Q: What does TASK give for ζ′-Au<sub>5</sub>Sn (+1.5% uniaxial deformation along [0001])?
A: The density of states within about 0.2 eV of the Fermi level is 0.249 states/eV per atom.

Q: What does LDA give for Ti<sub>3</sub>ReAu<sub>2</sub> (P4/mmm)?
A: The calculated band gap is 0.0 eV.

Task: estimate the PET-OMat-S (machine-learned potential) result for NbPt2Ni (I-4m2).
Answer: volume 15 Å³/atom

Task: estimate the r2SCAN result for SrYZn (I4/mmm).
Answer: density 4.160 g/cm³, mean distance to the nearest neighbour 3.087 Å, lattice constant a 4.964 Å, lattice constant c 15.68 Å and mean distance from the Zn site to its 10 nearest neighbours 3.351 Å